Relaxed structures from a DFT study of interstitial O near the interface of orthorhombic Hf0.5Zr0.5O2(100) on amorphous Al2O3

They can include metastable forms and reference structures, such as a clean host or a free molecule. Learned potentials proposed many of the starting structures, and made any amorphous part.

A periodic cell (Al54Hf25O182Zr25), relaxed in HSE06:
286
Lattice="11.3069 0 0 0.0483 11.343 0 0 0 24.4208" pbc="T T T"
O 6.206 1.599 0.121
O 7.104 3.982 0.085
O 3.602 8.187 0.105
O 7.481 8.729 0.142
O 4.474 10.787 0.087
O 1.385 3.413 0.18
O 4.69 4.507 0.25
O 8.623 6.129 0.21
O 10.062 10.115 0.382
O 8.945 2.195 0.477
O 11.128 6.49 0.542
O 1.803 11.009 0.516
Zr 6.41 11.101 0.95
Zr 1.908 1.658 1.139
Zr 4.132 6.4 1.061
Zr 8.858 4.263 1.174
Zr 11.09 8.363 1.225
Hf 1.069 5.08 1.429
Hf 5.534 3.045 1.475
Hf 7.534 7.23 1.521
Hf 3.24 9.741 1.454
Hf 9.862 0.639 1.552
O 3.775 1.835 1.807
O 8.156 10.975 1.967
O 10.644 4.054 2.086
O 1.53 8.61 2.07
O 5.916 6.196 2.261
O 9.452 7.936 2.421
O 0.414 1.152 2.49
O 2.797 5.649 2.525
O 5.082 10.216 2.455
O 7.305 3.417 2.578
O 6.048 1.221 2.714
O 3.85 8.008 2.729
O 1.625 3.409 2.786
O 8.357 5.681 2.81
O 10.566 10.29 2.85
O 0.388 6.397 3.118
O 7.105 8.563 3.115
O 2.648 10.951 3.11
O 9.396 1.787 3.209
O 4.883 3.954 3.224
Zr 4.348 0.631 3.726
Zr 8.812 9.658 3.711
Zr 11.153 2.894 3.783
Zr 2.112 7.426 3.788
Zr 6.59 5.128 3.872
Hf 7.558 1.841 4.08
Hf 3.075 4.084 4.116
Hf 9.887 6.365 4.08
Hf 5.329 8.644 4.088
Hf 0.808 10.896 4.093
O 3.192 2.022 4.622
O 0.959 8.86 4.649
O 7.742 11.117 4.63
O 10.018 4.339 4.67
O 5.463 6.618 4.721
O 0.16 1.278 5.117
O 2.425 5.825 5.128
O 9.226 8.098 5.089
O 4.703 10.384 5.108
O 6.946 3.532 5.194
O 5.819 1.29 5.371
O 1.324 3.542 5.402
O 8.107 5.824 5.387
O 3.565 8.116 5.377
O 10.384 10.362 5.421
O 8.855 2.028 5.821
O 4.359 4.294 5.841
O 11.139 6.572 5.812
O 6.635 8.853 5.802
O 2.108 11.085 5.818
Zr 1.966 1.778 6.398
Zr 8.758 4.077 6.415
Zr 4.239 6.356 6.41
Zr 11.017 8.625 6.396
Zr 6.525 10.89 6.384
Hf 9.988 0.607 6.713
Hf 5.508 2.866 6.744
Hf 0.97 5.136 6.72
Hf 7.769 7.413 6.716
Hf 3.267 9.688 6.733
O 3.8 1.708 7.285
O 10.593 3.977 7.294
O 6.087 6.258 7.268
O 1.543 8.585 7.3
O 8.329 10.81 7.304
O 0.468 1.099 7.71
O 2.744 5.65 7.709
O 7.281 3.4 7.771
O 9.539 7.94 7.759
O 5.063 10.191 7.779
O 6.163 1.137 8.027
O 1.625 3.374 8.031
O 8.456 5.664 7.989
O 3.907 7.942 7.998
O 10.663 10.188 8.012
O 0.397 6.283 8.446
O 9.422 1.747 8.471
O 4.923 3.977 8.482
O 7.189 8.512 8.455
O 2.71 10.803 8.48
Zr 4.417 0.556 9.03
Zr 11.129 2.837 9.033
Zr 6.646 5.138 9.016
Zr 2.138 7.37 9.005
Zr 8.874 9.691 9.066
Hf 3.114 3.995 9.341
Hf 0.848 10.783 9.281
Hf 7.629 1.825 9.419
Hf 9.901 6.372 9.35
Hf 5.403 8.562 9.4
O 5.404 6.522 9.837
O 3.241 1.959 9.904
O 0.959 8.783 9.921
O 10.08 4.341 9.962
O 7.746 11.138 9.968
O 2.458 5.714 10.233
O 0.237 1.164 10.267
O 7.02 3.559 10.365
O 9.307 8.095 10.417
O 8.087 5.855 10.549
O 4.772 10.317 10.484
O 10.346 10.395 10.607
O 5.768 1.313 10.699
O 1.338 3.45 10.677
O 3.555 8.052 10.66
O 6.758 8.851 11.028
O 8.916 1.999 11.143
O 4.367 4.227 11.217
O 11.134 6.582 11.172
O 2.149 10.905 11.162
Zr 1.935 1.536 11.484
Zr 8.672 4.144 11.643
Zr 4.136 6.274 11.624
Zr 11.077 8.711 11.651
Zr 6.535 10.837 11.702
Hf 0.871 5.037 11.854
Hf 7.889 7.39 11.971
Hf 10.029 0.552 12.134
Hf 3.42 9.544 12.116
Hf 5.391 2.74 12.165
O 5.939 6.737 12.383
O 10.512 4.07 12.593
O 3.498 1.913 12.71
O 2.384 5.973 12.695
O 8.47 10.625 12.674
O 1.526 8.516 12.786
O 0.444 1.537 12.869
O 7.139 3.419 12.951
O 8.39 5.69 13.11
O 9.684 8.045 13.13
O 11.116 10.305 13.101
O 6.26 0.959 13.188
O 5.193 9.929 13.182
O 3.879 7.722 13.424
O 1.484 3.836 13.736
O 9.479 1.907 13.839
Al 11.076 2.89 13.807
O 7.372 8.261 13.804
O 2.856 10.419 13.897
Al 2.152 7.156 14.039
Al 5.672 7.668 13.951
Al 2.952 2.829 14.135
O 4.468 3.732 14.139
Al 8.692 9.474 14.07
Al 1.196 9.884 14.194
Al 7.936 2.611 14.27
O 0.314 6.3 14.479
Al 10.176 7.294 14.747
Al 6.402 0.304 14.814
Al 7.759 5.615 14.757
O 5.998 5.985 14.845
Al 4.22 9.936 14.986
Al 4.503 5.097 15.216
O 7.796 10.539 15.238
O 8.296 4.011 15.341
Al 1.08 4.896 15.339
O 2.808 5.781 15.274
O 1.597 8.391 15.285
O 11.065 3.611 15.447
O 10.043 9.003 15.389
O 7.011 1.79 15.471
O 2.319 2.067 15.49
O 5.274 8.495 15.486
O 0.754 10.947 15.631
O 8.873 6.599 15.751
O 5.065 11.313 15.786
Al 9.638 3.594 16.415
Al 1.598 0.91 16.492
O 3.24 9.927 16.512
Al 11.006 9.921 16.584
Al 2.214 8.629 16.948
Al 8.194 10.312 16.941
O 4.435 4.878 16.977
Al 6.066 8.159 17.028
Al 7.334 1.985 17.16
O 1.229 5.2 17.177
O 9.098 2.168 17.27
O 7.799 8.658 17.328
Al 2.926 5.653 17.53
O 6.613 6.494 17.496
O 9.801 10.82 17.456
Al 4.309 11.02 17.476
O 10.031 4.822 17.58
O 7.26 0.288 17.726
Al 8.51 6.98 17.659
O 2.751 0.657 17.828
O 0.407 1.359 17.759
O 6.496 3.265 17.831
O 3.11 7.379 17.767
O 0.723 9.155 17.809
Al 5.932 4.87 17.939
O 5.309 9.445 17.943
O 8.799 5.183 18.209
O 10.256 7.212 18.236
Al 10.069 1.072 18.35
Al 0.092 5.792 18.484
O 5.026 0.353 18.988
Al 1.601 1.12 19.153
O 3.122 5.363 19.336
Al 11.314 8.305 19.286
Al 6.838 0.143 19.43
O 1.161 6.957 19.405
Al 4.973 9.224 19.628
O 1.643 2.885 19.742
O 5.851 4.929 19.705
O 10.182 2.2 19.785
O 7.931 6.849 19.843
Al 3 7.25 19.758
O 3.193 9.215 19.835
O 8.845 0.23 19.906
O 10.806 4.854 19.934
O 4.955 7.492 19.89
O 0.486 11.203 19.958
Al 9.009 5.202 20.17
O 9.808 8.9 20.18
O 6.832 1.651 20.346
Al 3.03 3.899 20.268
Al 4.383 1.09 20.44
O 4.426 2.845 20.37
Al 0.06 3.281 20.434
O 8.092 3.747 20.42
Al 6.255 6.466 20.383
O 6.397 10.058 20.35
O 2.709 0.563 20.487
Al 6.257 3.387 20.548
Al 8.604 2.024 20.644
Al 2.022 10.253 20.726
Al 10.243 10.585 20.665
O 0.804 8.938 20.949
Al 8.859 7.744 21.211
O 9.235 6.053 21.724
O 2.982 7.199 21.803
O 4.963 0.312 21.952
O 2.48 4.322 21.952
O 0.2 2.789 22.137
O 6.333 6.269 22.123
O 7.693 8.755 22.081
Al 6.293 10.319 22.11
O 6.216 3.509 22.345
O 8.737 2.065 22.415
Al 0.235 8.154 22.411
O 2.749 10.123 22.405
O 10.28 10.605 22.412
O 0.427 6.398 22.474
O 5.256 8.916 22.549
Al 2.086 5.931 22.658
Al 3.55 8.575 22.797
Al 1.772 3.001 22.93
O 9.839 8.057 22.949
Al 3.615 0.153 23.112
Al 6.54 7.81 23.142
O 2.714 1.619 23.393
Al 7.318 2.496 23.449
Al 10.179 2.495 23.427
Al 6.037 4.985 23.441
Al 10.053 6.037 23.374
Al 8.812 9.618 23.437
O 7.402 10.903 23.391
O 10.032 4.245 23.816
O 0.798 8.973 23.83
Al 0.23 10.712 23.819
O 11.129 1.125 24.246
O 2.407 5.849 24.383
O 5.924 6.71 24.382

A periodic cell (Al54Hf25O182Zr25, charge -2), relaxed in HSE06:
286
Lattice="11.3069 0 0 0.0483 11.343 0 0 0 24.4208" pbc="T T T"
O 7.111 3.956 0.029
O 6.196 1.603 0.081
O 3.614 8.174 0.115
O 7.548 8.664 0.109
O 4.471 10.794 0.101
O 1.368 3.384 0.168
O 4.704 4.498 0.229
O 8.623 6.096 0.168
O 10.08 10.062 0.399
O 9.018 2.189 0.537
O 11.133 6.445 0.522
O 1.799 10.981 0.524
Zr 6.414 11.114 0.932
Zr 1.911 1.632 1.127
Zr 8.868 4.239 1.148
Zr 4.145 6.388 1.06
Zr 11.107 8.3 1.225
Hf 1.077 5.059 1.426
Hf 5.54 3.046 1.462
Hf 7.559 7.203 1.504
Hf 3.248 9.732 1.456
Hf 9.878 0.606 1.555
O 3.777 1.838 1.791
O 8.153 10.961 1.956
O 10.646 4.061 2.086
O 1.539 8.61 2.074
O 5.932 6.175 2.231
O 9.455 7.919 2.418
O 0.421 1.142 2.486
O 2.803 5.643 2.525
O 5.093 10.215 2.454
O 7.309 3.415 2.55
O 6.054 1.225 2.697
O 3.859 8.004 2.728
O 1.626 3.404 2.786
O 8.37 5.668 2.795
O 10.55 10.293 2.888
O 0.39 6.42 3.092
O 7.105 8.549 3.087
O 2.655 10.955 3.107
O 9.406 1.774 3.215
O 4.886 3.953 3.208
Zr 4.352 0.637 3.723
Zr 8.792 9.65 3.708
Zr 11.152 2.889 3.781
Zr 2.118 7.435 3.791
Zr 6.596 5.131 3.865
Hf 7.569 1.843 4.074
Hf 3.08 4.088 4.114
Hf 9.895 6.367 4.075
Hf 5.336 8.656 4.082
Hf 0.81 10.895 4.107
O 3.203 2.028 4.619
O 7.749 11.124 4.622
O 10.032 4.342 4.663
O 5.464 6.624 4.691
O 0.972 8.866 4.656
O 0.164 1.285 5.114
O 2.427 5.832 5.117
O 9.233 8.104 5.08
O 4.704 10.396 5.098
O 6.954 3.535 5.169
O 5.825 1.298 5.368
O 1.335 3.549 5.407
O 8.117 5.827 5.367
O 3.575 8.128 5.374
O 10.408 10.366 5.461
O 8.86 2.032 5.818
O 4.369 4.31 5.822
O 11.149 6.58 5.8
O 6.654 8.87 5.768
O 2.117 11.104 5.812
Zr 1.957 1.79 6.41
Zr 8.768 4.085 6.414
Zr 4.246 6.371 6.409
Zr 11.017 8.633 6.428
Zr 6.527 10.904 6.393
Hf 9.981 0.611 6.741
Hf 5.506 2.881 6.744
Hf 0.982 5.151 6.728
Hf 7.786 7.426 6.703
Hf 3.268 9.706 6.738
O 6.101 6.264 7.228
O 3.787 1.743 7.292
O 10.6 4 7.294
O 1.544 8.615 7.308
O 8.318 10.833 7.316
O 0.464 1.117 7.708
O 7.274 3.425 7.734
O 2.752 5.681 7.691
O 9.538 7.95 7.753
O 5.056 10.222 7.758
O 6.15 1.169 8.029
O 8.472 5.678 7.971
O 3.918 7.969 7.987
O 1.625 3.401 8.058
O 10.637 10.207 8.065
O 0.412 6.309 8.431
O 7.173 8.53 8.394
O 9.421 1.791 8.464
O 4.919 3.994 8.474
O 2.695 10.835 8.473
Zr 4.398 0.595 9.046
Zr 6.667 5.165 9.001
Zr 2.153 7.389 9.022
Zr 11.127 2.866 9.056
Zr 8.819 9.7 9.135
Hf 0.843 10.796 9.308
Hf 7.633 1.856 9.422
Hf 3.128 3.995 9.384
Hf 9.927 6.374 9.364
Hf 5.414 8.589 9.395
O 5.417 6.547 9.79
O 0.974 8.813 9.941
O 3.208 1.968 9.957
O 10.067 4.35 9.97
O 7.731 11.202 9.96
O 2.502 5.741 10.222
O 0.233 1.188 10.257
O 7.078 3.611 10.306
O 9.378 8.099 10.404
O 4.779 10.344 10.418
O 8.104 5.904 10.534
O 3.558 8.074 10.634
O 5.754 1.374 10.705
O 1.315 3.493 10.732
O 10.283 10.435 10.662
O 6.936 8.936 10.899
O 8.921 2.018 11.155
O 4.399 4.228 11.202
O 11.188 6.58 11.153
O 2.151 10.93 11.182
Zr 1.842 1.546 11.545
Zr 4.175 6.29 11.599
Zr 8.629 4.153 11.652
Zr 11.085 8.749 11.692
Zr 6.466 10.871 11.682
Hf 0.847 5.053 11.95
Hf 7.951 7.436 11.969
Hf 9.975 0.571 12.23
Hf 3.38 9.514 12.165
Hf 5.283 2.714 12.254
O 5.981 6.881 12.28
O 10.446 4.135 12.642
O 2.487 5.828 12.73
O 3.348 2.006 12.784
O 8.334 10.769 12.767
O 0.328 1.648 12.912
O 7.089 3.323 12.935
O 1.507 8.449 12.87
O 5.275 9.664 12.909
O 11.193 10.375 13.046
O 8.31 5.692 13.071
O 9.75 8.022 13.11
O 5.866 0.891 13.217
O 3.879 7.644 13.304
O 1.346 3.846 13.848
Al 5.621 7.878 13.825
O 7.405 8.243 13.848
O 9.384 1.996 13.937
Al 10.93 2.99 13.931
O 2.848 10.363 13.945
Al 2.254 7.074 14.054
Al 2.882 2.951 14.204
O 4.474 3.74 14.15
Al 8.288 9.74 14.223
Al 1.116 9.792 14.289
Al 7.858 2.726 14.387
O 0.487 6.288 14.394
Al 7.736 5.832 14.73
O 5.962 6.094 14.749
Al 10.397 7.374 14.671
Al 5.984 0.409 14.901
Al 4.567 5.127 15.212
O 2.436 8.322 15.342
O 0.044 8.669 15.322
O 7.135 10.501 15.345
O 8.075 4.185 15.391
Al 1.035 4.887 15.407
O 2.825 5.639 15.371
Al 3.799 9.692 15.356
O 6.852 1.831 15.495
O 5.197 8.523 15.466
O 9.446 10.064 15.473
O 2.274 2.315 15.634
O 10.809 3.888 15.568
O 9.055 6.683 15.669
O 0.872 11.035 15.697
O 4.598 0.002 15.823
Al 1.67 1.015 16.544
Al 10.949 9.993 16.502
Al 9.363 4.016 16.617
Al 8.293 10.372 16.819
Al 6.194 8.242 16.925
O 4.543 4.898 16.975
O 3.108 9.93 16.981
Al 2.135 8.54 17.085
Al 7.328 1.99 17.179
O 9.086 2.342 17.189
O 1.189 5.217 17.234
O 7.926 8.666 17.288
O 6.716 6.513 17.359
Al 2.972 5.594 17.486
Al 8.598 6.924 17.606
Al 4.271 11.095 17.577
O 9.884 10.911 17.677
O 7.38 0.327 17.772
O 0.494 1.495 17.796
O 0.637 9.13 17.844
O 2.824 0.858 17.892
O 6.504 3.239 17.94
Al 6.053 4.902 17.892
O 3.077 7.3 17.866
O 5.405 9.442 17.918
O 8.928 5.086 17.951
Al 10.136 1.243 18.14
O 10.318 7.088 18.318
Al 0.24 5.821 18.617
O 5.092 0.33 19.007
Al 1.65 1.106 19.215
O 3.093 5.288 19.326
Al 11.327 8.315 19.317
Al 6.913 0.072 19.468
O 1.194 6.968 19.546
Al 4.989 9.18 19.572
O 10.812 4.675 19.739
O 5.889 4.966 19.653
O 7.966 6.811 19.748
O 10.115 2.042 19.764
O 1.634 2.824 19.846
Al 3.048 7.202 19.778
Al 9.017 5.143 19.93
O 4.979 7.456 19.889
O 3.227 9.17 19.883
O 0.551 11.212 20.05
O 8.656 0.109 20.244
O 9.834 8.886 20.174
O 4.436 2.842 20.339
O 8.12 3.687 20.329
Al 3.021 3.854 20.288
O 6.756 1.631 20.368
Al 11.309 3.145 20.409
Al 6.265 3.389 20.42
Al 6.308 6.469 20.362
O 6.359 10.001 20.362
O 2.805 0.523 20.516
Al 4.484 1.087 20.458
Al 8.541 1.929 20.671
Al 10.229 10.594 20.662
Al 2.058 10.232 20.753
O 0.83 8.932 20.986
Al 8.896 7.687 21.144
O 9.331 5.984 21.559
O 3.047 7.144 21.834
O 5.016 0.31 21.995
O 2.485 4.279 21.977
O 7.743 8.716 22.044
O 0.147 2.738 22.129
O 6.423 6.269 22.099
Al 6.325 10.289 22.104
O 6.184 3.558 22.256
O 8.682 2.073 22.442
Al 0.256 8.113 22.411
O 2.782 10.087 22.434
O 10.299 10.533 22.429
O 0.463 6.353 22.463
O 5.301 8.897 22.593
Al 2.118 5.893 22.669
Al 3.597 8.544 22.8
Al 1.732 2.957 22.912
O 9.857 7.966 22.922
Al 3.632 0.138 23.098
Al 6.598 7.79 23.128
Al 7.205 2.522 23.339
Al 10.053 5.994 23.291
O 2.695 1.587 23.384
Al 10.144 2.46 23.446
Al 6.048 5 23.409
Al 8.851 9.572 23.409
O 7.415 10.851 23.415
O 10.029 4.221 23.786
O 0.806 8.921 23.844
Al 0.238 10.662 23.824
O 11.127 1.077 24.231
O 5.92 6.692 24.347
O 2.421 5.825 24.395

A periodic cell (Al54Hf25O182Zr25, charge +1, net moment 1 μB), relaxed in HSE06:
286
Lattice="11.3069 0 0 0.0483 11.343 0 0 0 24.4208" pbc="T T T"
O 7.142 4.043 0.048
O 2.331 5.887 0.012
O 6.221 1.64 0.113
O 3.624 8.178 0.11
O 7.541 8.695 0.129
O 4.472 10.809 0.099
O 1.401 3.405 0.191
O 4.684 4.538 0.239
O 8.803 6.162 0.285
O 10.056 10.152 0.366
O 8.97 2.195 0.496
O 11.031 6.498 0.502
O 1.789 10.988 0.521
Zr 6.418 11.137 0.952
Zr 1.918 1.637 1.135
Zr 4.152 6.411 1.082
Zr 8.875 4.216 1.201
Zr 11.07 8.534 1.303
Hf 9.869 0.656 1.546
Hf 5.525 3.058 1.475
Hf 1.105 5.032 1.49
Hf 3.261 9.74 1.459
Hf 7.54 7.247 1.553
O 3.783 1.856 1.798
O 8.171 10.977 1.97
O 10.661 4.051 2.092
O 1.543 8.608 2.071
O 5.912 6.218 2.278
O 9.473 7.924 2.434
O 0.416 1.145 2.495
O 2.832 5.634 2.541
O 5.103 10.213 2.455
O 7.309 3.414 2.56
O 6.052 1.23 2.702
O 3.854 8.011 2.733
O 1.635 3.411 2.796
O 8.356 5.678 2.81
O 10.613 10.229 2.808
O 0.402 6.375 3.098
O 7.127 8.56 3.115
O 2.662 10.962 3.096
O 9.405 1.786 3.211
O 4.899 3.956 3.228
Zr 4.364 0.63 3.733
Zr 8.827 9.663 3.733
Zr 11.163 2.882 3.809
Zr 2.121 7.418 3.802
Zr 6.597 5.13 3.887
Hf 7.564 1.838 4.084
Hf 3.098 4.077 4.14
Hf 9.899 6.354 4.091
Hf 5.338 8.642 4.1
Hf 0.834 10.895 4.102
O 3.203 2.017 4.622
O 0.968 8.856 4.641
O 7.746 11.115 4.623
O 10.027 4.331 4.665
O 5.477 6.619 4.729
O 0.17 1.271 5.119
O 2.432 5.821 5.133
O 9.233 8.094 5.087
O 4.708 10.382 5.106
O 6.955 3.529 5.189
O 5.829 1.287 5.367
O 1.335 3.535 5.407
O 8.121 5.819 5.388
O 3.576 8.113 5.375
O 10.382 10.363 5.391
O 8.863 2.023 5.814
O 4.373 4.294 5.841
O 11.153 6.57 5.8
O 6.647 8.854 5.795
O 2.114 11.077 5.807
Zr 1.974 1.774 6.414
Zr 8.763 4.072 6.426
Zr 4.246 6.357 6.425
Zr 11.02 8.623 6.399
Zr 6.527 10.888 6.395
Hf 9.989 0.603 6.718
Hf 0.978 5.132 6.731
Hf 7.774 7.409 6.724
Hf 3.271 9.683 6.742
Hf 5.515 2.86 6.753
O 3.808 1.705 7.282
O 10.599 3.974 7.29
O 6.094 6.255 7.268
O 1.546 8.579 7.291
O 8.336 10.806 7.295
O 0.473 1.095 7.707
O 2.753 5.645 7.711
O 7.287 3.395 7.768
O 9.547 7.935 7.754
O 5.068 10.187 7.776
O 6.167 1.132 8.025
O 1.63 3.371 8.034
O 8.46 5.661 7.988
O 3.91 7.941 7.996
O 10.668 10.186 8
O 0.401 6.279 8.441
O 7.194 8.511 8.45
O 9.426 1.743 8.463
O 4.928 3.971 8.48
O 2.711 10.803 8.472
Zr 4.423 0.552 9.039
Zr 11.133 2.834 9.04
Zr 6.651 5.134 9.024
Zr 2.14 7.366 9.011
Zr 8.879 9.687 9.071
Hf 0.851 10.78 9.284
Hf 7.635 1.819 9.426
Hf 3.122 3.99 9.352
Hf 9.906 6.367 9.356
Hf 5.409 8.558 9.406
O 5.407 6.518 9.834
O 3.243 1.953 9.903
O 0.958 8.779 9.914
O 10.083 4.337 9.958
O 7.746 11.132 9.963
O 2.458 5.712 10.233
O 0.24 1.163 10.262
O 7.027 3.557 10.36
O 9.308 8.093 10.414
O 8.091 5.853 10.548
O 4.772 10.314 10.479
O 10.348 10.393 10.602
O 5.77 1.31 10.701
O 1.341 3.446 10.679
O 3.558 8.048 10.656
O 6.76 8.848 11.024
O 8.918 1.995 11.139
O 4.368 4.223 11.213
O 11.136 6.578 11.169
O 2.147 10.901 11.154
Zr 1.932 1.531 11.489
Zr 8.671 4.141 11.646
Zr 4.136 6.271 11.626
Zr 11.078 8.709 11.652
Zr 6.533 10.835 11.707
Hf 0.871 5.032 11.859
Hf 7.89 7.388 11.973
Hf 10.025 0.548 12.14
Hf 3.417 9.541 12.115
Hf 5.386 2.736 12.174
O 5.939 6.735 12.38
O 10.51 4.066 12.591
O 3.496 1.908 12.713
O 2.387 5.968 12.697
O 8.467 10.62 12.672
O 1.526 8.512 12.78
O 0.44 1.532 12.869
O 7.135 3.42 12.948
O 8.39 5.689 13.108
O 9.682 8.044 13.127
O 11.115 10.302 13.098
O 6.265 0.961 13.191
O 5.189 9.935 13.173
O 3.878 7.722 13.421
O 1.48 3.832 13.734
O 9.471 1.905 13.836
Al 11.072 2.886 13.807
O 7.368 8.261 13.803
O 2.851 10.419 13.892
Al 2.149 7.154 14.038
Al 5.67 7.662 13.952
Al 2.949 2.827 14.137
O 4.466 3.731 14.134
Al 8.687 9.474 14.073
Al 1.192 9.886 14.195
Al 7.927 2.608 14.271
O 0.312 6.297 14.473
Al 10.177 7.295 14.744
Al 6.397 0.309 14.819
Al 7.755 5.614 14.753
O 5.994 5.983 14.842
Al 4.214 9.937 14.984
Al 4.499 5.094 15.214
O 7.793 10.546 15.237
O 8.288 4.011 15.341
Al 1.075 4.893 15.338
O 2.804 5.779 15.279
O 1.59 8.39 15.28
O 11.06 3.609 15.444
O 10.038 9.005 15.388
O 6.996 1.8 15.477
O 2.317 2.073 15.496
O 5.27 8.498 15.481
O 0.749 10.951 15.63
O 8.87 6.6 15.746
O 5.057 11.314 15.784
Al 9.632 3.595 16.409
Al 1.593 0.914 16.494
O 3.233 9.927 16.508
Al 10.999 9.926 16.582
Al 2.206 8.63 16.943
Al 8.189 10.318 16.941
O 4.432 4.875 16.975
Al 6.063 8.163 17.022
Al 7.322 1.991 17.165
O 1.22 5.199 17.177
O 9.088 2.173 17.268
O 7.794 8.662 17.321
Al 2.919 5.65 17.523
O 6.608 6.497 17.49
O 9.796 10.826 17.457
Al 4.301 11.022 17.471
O 10.022 4.82 17.58
Al 8.507 6.984 17.638
O 7.253 0.292 17.728
O 2.742 0.653 17.832
O 0.403 1.369 17.762
O 3.095 7.378 17.768
O 0.716 9.155 17.805
O 6.486 3.259 17.865
Al 5.927 4.874 17.936
O 5.299 9.445 17.939
O 8.787 5.185 18.199
O 10.248 7.21 18.231
Al 10.064 1.082 18.338
Al 0.083 5.791 18.483
O 5.016 0.351 18.985
Al 1.597 1.121 19.156
O 3.108 5.365 19.337
Al 11.303 8.306 19.276
Al 6.826 0.14 19.429
O 1.146 6.957 19.415
Al 4.956 9.228 19.62
O 5.838 4.941 19.702
Al 2.987 7.249 19.745
O 10.169 2.192 19.787
O 1.635 2.886 19.752
O 7.917 6.855 19.839
O 3.179 9.213 19.842
O 8.824 0.228 19.917
O 10.79 4.853 19.934
O 4.935 7.498 19.895
O 0.483 11.202 19.959
Al 8.986 5.197 20.145
O 9.8 8.91 20.16
Al 3.02 3.904 20.272
O 6.376 10.058 20.349
Al 4.379 1.091 20.437
O 6.811 1.644 20.358
O 4.414 2.846 20.363
Al 0.046 3.278 20.427
O 8.076 3.739 20.411
Al 6.241 6.477 20.376
O 2.704 0.562 20.498
Al 6.24 3.387 20.517
Al 8.587 2.016 20.64
Al 2.011 10.253 20.727
Al 10.235 10.59 20.652
O 0.796 8.937 20.958
Al 8.849 7.755 21.192
O 9.203 6.041 21.707
O 2.971 7.191 21.831
O 4.958 0.313 21.955
O 2.481 4.322 21.973
O 0.195 2.788 22.133
O 6.31 6.291 22.123
O 7.679 8.772 22.064
Al 6.288 10.321 22.106
O 6.185 3.532 22.324
O 8.717 2.07 22.419
Al 0.225 8.156 22.412
O 2.73 10.116 22.421
O 10.28 10.617 22.403
O 0.419 6.39 22.496
O 5.252 8.926 22.574
Al 2.083 5.925 22.682
Al 3.549 8.571 22.798
Al 1.764 2.99 22.932
O 9.823 8.064 22.884
Al 3.613 0.148 23.106
Al 6.546 7.824 23.142
Al 10.058 5.996 23.294
O 2.701 1.605 23.4
Al 7.286 2.543 23.406
Al 10.174 2.487 23.413
Al 6.023 5.004 23.419
Al 8.809 9.616 23.411
O 7.387 10.893 23.409
O 10.024 4.231 23.803
Al 0.236 10.726 23.79
O 0.757 8.956 23.859
O 11.141 1.132 24.237
O 5.996 6.705 24.404
